| Formula | Symmetry | Case | Method | Remark | Result | expt. |
|---|---|---|---|---|---|---|
| SrNi2Si | Pmmn | - | DFT-PBEsol | - | ΔHf -0.5 eV/atom | - |
| Ag3VTe4 | P-43m | (110)-plane biaxial strain: +2% | DFT-PBEsol | - | frequency of the lowest Γ-point optical mode (negative values denote imaginary frequencies) 36.37 cm⁻¹ | - |
| ZnAl2Se4 | I-4 | - | DFT-PBEsol | - | a-axis length 5.519 angstrom; length of lattice vector c 10.83 angstrom; ρ 4.380 g cm⁻³; mean nearest-neighbor separation 2.414 angstrom; average bond length from Al to its 4 closest atoms 2.407 angstrom | a = 5.503, c = 10.9 Å (defect chalcopyrite, 298 K), density 4.37 g/cm³ (chalcopyrite type) |
| La2Ru3Pt | R-3m | - | hybrid DFT (HSE06) | doubtful: it includes the strain energy of another functional's geometry | ΔHf -0.5 eV/atom | - |
| BaSrCa2Bi2O | I4mm | - | vdW-DF3-opt2 | - | bulk modulus 41 GPa | - |
| Pd4Te3Se5 | P3m1 | - | PET-OMAD-S (machine-learned potential) | - | ΔHf -0.3 eV/atom | - |
| CaMo2O5 | P2_1/m | (100)-plane biaxial strain: -1.5% | HSE03 | - | average volume per atom 13 Å³ per atom | - |
| GaBP2 | P3m1 | (0001)-plane biaxial strain: -3% | hybrid DFT (HSE06) | - | calculated electronic band gap 0.5 eV | - |
| MoSi2 | P4/mmm | keeping the MoAl2 lattice | DFT (r2SCAN) | doubtful | mean carrier speed at the Fermi energy 7.064 10⁵ m/s | - |
| H2AlCoO4 | Cm | - | optPBE-vdW | - | ΔHf -1.8 eV/atom | - |
| Cu2HgTiTe4 | I-42m | - | DFT-PBEsol | without LO-TO splitting | highest-frequency Γ mode without LO–TO splitting 284 cm⁻¹ | - |
| LaZrPd2Sb2 | P-3m1 | - | DFT-PBEsol | - | bulk modulus 104 GPa | - |
| KLiBe2Sb2 | P-3m1 | - | DFT (r2SCAN) | - | ρ 3.848 g cm⁻³; mean nearest-neighbor separation 2.703 angstrom; a-axis length 4.199 angstrom; length of lattice vector c 8.695 angstrom; mean distance d_avg of the 3 nearest atoms from the Sb site 2.494 angstrom | - |
| Cs2SrF4 | I4/mmm | - | TASK | - | calculated min. direct gap 9.263 eV | - |
| w-BN | P63mc | - | hybrid DFT (HSE06) | - | a-axis length 2.535 angstrom; length of lattice vector c 4.191 angstrom; ρ 3.534 g cm⁻³; mean nearest-neighbor separation 1.555 angstrom; distance from nitrogen to the closest atom in its first coordination shell 1.555 angstrom; longest N bond length in the first coordination shell 1.570 angstrom | a = 2.55, c = 4.213 Å (wurtzite), density 3.49 g/cm³ (wurtzite, 296 K) |
| Sc2HfN2 | Immm | - | DFT (r2SCAN) | - | ρ 7.063 g cm⁻³; mean nearest-neighbor separation 2.212 angstrom; a-axis length 3.197 angstrom; cell parameter along the b axis 4.485 angstrom; length of lattice vector c 9.721 angstrom; mean distance d_avg of the 4 nearest atoms from the Hf site 2.244 angstrom | - |